{"formula": "CoGe₂NiPd₂", "sg": "P-4m2", "xc": "PBEsol", "cell volume per atom [Å3/atom]": 13}
{"formula": "C₂H₆Se₆", "sg": "P2₁/c", "case": "uniaxial [010] strain of -1.5%", "xc": "HSE06+D3", "cell volume per atom [Å3/atom]": 20}